Simulation summary

* gas-phase reaction Sn(OtBu)4 + H2O → Sn(OH)(OtBu)3 + tBuOH: PBE0-D3(BJ) absolute value of the TS imaginary frequency 865 cm-1, O···H separation in the TS structure for the bond undergoing scission 1.242 Å, Sn···O separation in the TS structure for the bond undergoing scission 2.113 Å, TS O-H bond distance (bond being made) 1.174 Å, TS Sn-O bond distance (bond being made) 2.183 Å
* gas-phase reaction Zr(vinyl)(OMe)3 → ZrH(OMe)3 + C2H2: PBE0-D3(BJ) absolute value of the TS imaginary frequency 366 cm-1, C···H separation in the TS structure for the bond undergoing scission 1.896 Å, Zr···C separation in the TS structure for the bond undergoing scission 2.529 Å, TS Zr-H bond distance (bond being made) 1.905 Å
* gas-phase reaction CoI2 + SiH4 → CoHI + SiH3I: PBE0-D3(BJ) (remark: spin-orbit coupling is treated only roughly) absolute value of the TS imaginary frequency 126 cm-1, Si···H separation in the TS structure for the bond undergoing scission 1.802 Å, Co···I separation in the TS structure for the bond undergoing scission 2.589 Å, TS Co-H bond distance (bond being made) 1.628 Å, TS I-Si bond distance (bond being made) 2.683 Å
* gas-phase reaction SbH2(NiPr2) → SbH3 + iPrN=CMe2: PBE0-D3(BJ) absolute value of the TS imaginary frequency 922 cm-1, C···H separation in the TS structure for the bond undergoing scission 1.959 Å, Sb···N separation in the TS structure for the bond undergoing scission 2.244 Å, TS Sb-H bond distance (bond being made) 2.037 Å
* gas-phase reaction SiH2(NHtBu)2 + NH3 → SiH2(NH2)(NHtBu) + tBuNH2: PBE0-D3(BJ) absolute value of the TS imaginary frequency 1290 cm-1, N···H separation in the TS structure for the bond undergoing scission 1.345 Å, Si···N separation in the TS structure for the bond undergoing scission 1.893 Å, TS N-H bond distance (bond being made) 1.243 Å, TS Si-N bond distance (bond being made) 2.026 Å
* gas-phase reaction SnCl3(NEt2) → SnHCl3 + EtN=CHMe: PBE0-D3(BJ) absolute value of the TS imaginary frequency 923 cm-1, C···H separation in the TS structure for the bond undergoing scission 1.718 Å, Sn···N separation in the TS structure for the bond undergoing scission 2.132 Å, TS Sn-H bond distance (bond being made) 1.916 Å
* gas-phase reaction SnMe3(OiPr) → SnMe3(OH) + propene: PBE0-D3(BJ) absolute value of the TS imaginary frequency 1600 cm-1, C···H separation in the TS structure for the bond undergoing scission 1.527 Å, O···C separation in the TS structure for the bond undergoing scission 1.728 Å, TS O-H bond distance (bond being made) 1.149 Å
* the gas-phase reaction SiMe3(NHSiMe3) + NH3 → SiMe3(NH2) + SiMe3(NH2): PBE0-D3(BJ) absolute value of the TS imaginary frequency 748 cm-1, N···H separation in the TS structure for the bond undergoing scission 1.142 Å, Si···N separation in the TS structure for the bond undergoing scission 2.193 Å, TS N-H bond distance (bond being made) 1.472 Å, TS Si-N bond distance (bond being made) 1.911 Å